DFT results

| compound | case | functional | remark | contact density N/A for Al(film)–Al(electrode) pairs [per nm²] | length of the closest film–electrode Al···Al contact [Å] | d_avg for Al_film–Al_electrode contacts [Å] | density of atomic contacts across the interface between film-side Sc and electrode-side Al [per nm²] | d_min(Sc_film–Al_electrode) [Å] | mean interfacial bond length between film Sc and electrode Al [Å] |
|---|---|---|---|---|---|---|---|---|---|
| Al(111)/wz-Al0.67Sc0.33N(0001)/Al(111) heterostructure under short-circuit conditions | 8 cation planes thick, ordered alloy with zigzag chains of the rarer cation, fcc Al strained to fit the film, abrupt single-domain model, with 1/3 N removed for each outermost cation at its top interface, polarized toward the top interface, at the interface that the polarization points toward | r²SCAN+rVV10 | not checked against measurements; an electrode reconstructed | 7.2 | 2.66 | 2.69 | 10.9 | 2.94 | 3.03 |